First-principles data

* CdZn2S3 [Cc]: r2SCAN meta-GGA principal EFG component V_zz at the Cd site 1.41 ×10²¹ V/m², EFG asymmetry parameter η at the Cd site 0.51
* In2 Se1 Te3 Zn1 [P1, no. 1]: r2SCAN+rVV10 principal EFG component V_zz at the Zn site -0.76 ×10²¹ V/m², EFG asymmetry parameter η at the Zn site 0.36, magnitude of C_Q(Zn) 2.25 MHz, highest-frequency Zn NQR line 0.659 MHz, principal EFG component V_zz at the Se site -17.9 ×10²¹ V/m², EFG asymmetry parameter η at the Se site 0.37
* HfCrAl5 [P4/mmm]: r2SCAN meta-GGA principal EFG component V_zz at the Hf site -11.8 ×10²¹ V/m², EFG asymmetry parameter η at the Hf site 0.00, magnitude of C_Q(Hf) 959 MHz, highest-frequency Hf NQR line 206 MHz, principal EFG component V_zz at the Cr site -0.48 ×10²¹ V/m², EFG asymmetry parameter η at the Cr site 0.00
* Cu3 F8 Ti1 [P1, no. 1]: r2SCAN+U principal EFG component V_zz at the Ti site -2.04 ×10²¹ V/m², EFG asymmetry parameter η at the Ti site 0.77, magnitude of C_Q(Ti) 12.2 MHz, highest-frequency Ti NQR line 2.45 MHz
* La3 P5 Sc1 [P6_3/mcm, no. 193]: r2SCAN meta-GGA principal EFG component V_zz at the La site 5.94 ×10²¹ V/m², EFG asymmetry parameter η at the La site 0.78, magnitude of C_Q(La) 29.6 MHz, highest-frequency La NQR line 5.92 MHz, principal EFG component V_zz at the Sc site -0.14 ×10²¹ V/m², EFG asymmetry parameter η at the Sc site 0.00
* La4 N3 O1 [Pm-3m, no. 221]: r2SCAN meta-GGA principal EFG component V_zz at the O site 0.00 ×10²¹ V/m², principal EFG component V_zz at the N site -0.48 ×10²¹ V/m², EFG asymmetry parameter η at the N site 0.00, magnitude of C_Q(N) 0.237 MHz, highest-frequency N NQR line 0.178 MHz
* Mn1 Rh3 Ti2 [Cmmm, no. 65]: r2SCAN meta-GGA principal EFG component V_zz at the Ti site -0.97 ×10²¹ V/m², EFG asymmetry parameter η at the Ti site 0.84, magnitude of C_Q(Ti) 5.79 MHz, highest-frequency Ti NQR line 1.15 MHz, principal EFG component V_zz at the Mn site 0.83 ×10²¹ V/m², EFG asymmetry parameter η at the Mn site 0.04
* Al3 Ge2 Ru1 Sc3 [P-62m, no. 189]: r2SCAN meta-GGA principal EFG component V_zz at the Sc site -1.98 ×10²¹ V/m², EFG asymmetry parameter η at the Sc site 0.67, magnitude of C_Q(Sc) 10.6 MHz, highest-frequency Sc NQR line 2.15 MHz, principal EFG component V_zz at the Ru site 1.22 ×10²¹ V/m², EFG asymmetry parameter η at the Ru site 0.00
* Mn2 Se2 Te1 [Immm, no. 71]: r2SCAN meta-GGA principal EFG component V_zz at the Se site 7.88 ×10²¹ V/m², EFG asymmetry parameter η at the Se site 0.49
* Cl1 Cu3 Se2 [Cc, no. 9]: r2SCAN meta-GGA principal EFG component V_zz at the Cl site 0.64 ×10²¹ V/m², EFG asymmetry parameter η at the Cl site 0.88, magnitude of C_Q(Cl) 1.27 MHz, highest-frequency Cl NQR line 0.713 MHz
* Fe1 In8 Y2 [P4/mmm, no. 123]: r2SCAN meta-GGA principal EFG component V_zz at the Y site -0.13 ×10²¹ V/m², EFG asymmetry parameter η at the Y site 0.00
* C2 La2 Mn1 [C2/m, no. 12]: r2SCAN meta-GGA principal EFG component V_zz at the Mn site -8.59 ×10²¹ V/m², EFG asymmetry parameter η at the Mn site 0.77, magnitude of C_Q(Mn) 68.6 MHz, highest-frequency Mn NQR line 18.8 MHz
* RbSr2Ta3O10 [P4/mmm]: r2SCAN meta-GGA principal EFG component V_zz at the Rb site 2.02 ×10²¹ V/m², EFG asymmetry parameter η at the Rb site 0.00, magnitude of C_Q(Rb) 6.52 MHz, highest-frequency Rb NQR line 3.26 MHz, principal EFG component V_zz at the Sr site 1.99 ×10²¹ V/m², EFG asymmetry parameter η at the Sr site 0.00
* La2Pd4GaP3 [P-4m2]: r2SCAN meta-GGA principal EFG component V_zz at the La site -4.97 ×10²¹ V/m², EFG asymmetry parameter η at the La site 0.44, magnitude of C_Q(La) 24.7 MHz, highest-frequency La NQR line 5.19 MHz, principal EFG component V_zz at the Ga site -8.65 ×10²¹ V/m², EFG asymmetry parameter η at the Ga site 0.00
* C2H4Cl2 [Pnma, no. 62]: r2SCAN+rVV10 principal EFG component V_zz at the Cl site 35.7 ×10²¹ V/m², EFG asymmetry parameter η at the Cl site 0.06, magnitude of C_Q(Cl) 70.5 MHz, highest-frequency Cl NQR line 35.2 MHz
* B2 Co1 Nb2 [Cmmm, no. 65]: r2SCAN meta-GGA principal EFG component V_zz at the Nb site -3.05 ×10²¹ V/m², EFG asymmetry parameter η at the Nb site 0.29, magnitude of C_Q(Nb) 23.6 MHz, highest-frequency Nb NQR line 3.90 MHz, principal EFG component V_zz at the Co site 1.47 ×10²¹ V/m², EFG asymmetry parameter η at the Co site 0.29